compound  symmetry  system  method  remark  result
La2Au4AgPb  R-3m  -2% biaxial strain in the (10-10) plane  DFT (PBE)  -  lattice parameter along the a axis 5.249 Å; unit cell dimension c 24.73 Å; volumetric mass density 12.01 g/cm^3; average nearest-neighbor distance ⟨dNN⟩ 3.016 Å; shortest Ag–neighbor distance in the first coordination shell 2.958 Å; d_max from Ag to its first coordination shell 3.493 Å
Ti3GeS4O  P-6m2  -  DFT (PBEsol)  -  mean density of states in a window of roughly ±0.2 eV centred on EF 0.691 states/eV per atom
rock-salt boron phosphide  -  -  DFT-LDA  doubtful: it includes the strain energy of another functional's geometry  relative energy vs. the wurtzite polymorph 1031 meV atom⁻¹
hexagonal VNbS4  P-6m2  -  DFT-LDA  doubtful  average volume per atom 17.2 Å^3/atom
Cd2SSe  P3m1  +0.75% biaxial strain in the (0001) plane  DFT (PBEsol)  -  strain perpendicular to the (0001) plane -0.699 %
orthorhombic Hf3ZrO8  Amm2  -  LDA (VWN)  -  CBM effective mass 0.81 mₑ
orthorhombic Zn7S6Se  Imm2  biaxial ε∥ = -0.5%, (001) plane  mBJ  -  hole effective mass mh* harmonically averaged over directions 0.604 mₑ
monoclinic GeSi2  Cm  -  optB88-vdW  -  calculated smallest valence-to-conduction band gap at the same k-point 0.484 eV
SnPtSe4  P2/c  -1.6% uniaxial strain along [010]  rev-vdW-DF2  -  average volume per atom 24.1 Å^3/atom
rhombohedral ScNbPS2  R3m  biaxial ε∥ = -1%, (0001) plane  PBE+D3(BJ)  -  lattice parameter along the a axis 3.468 Å; unit cell dimension c 26.37 Å; volumetric mass density 4.224 g/cm^3; average nearest-neighbor distance ⟨dNN⟩ 2.477 Å; shortest P–neighbor distance in the first coordination shell 2.516 Å; d_max from P to its first coordination shell 2.646 Å
tetragonal Li3AuCl4  I4/mmm  -  DFT (r2SCAN)  -  mean density of states in a window of roughly ±0.2 eV centred on EF 0.076 states/eV per atom
cubic cerium monotelluride  Fm-3m  -  HSEsol  -  magnetic moment per atom 0.53 μ_B/atom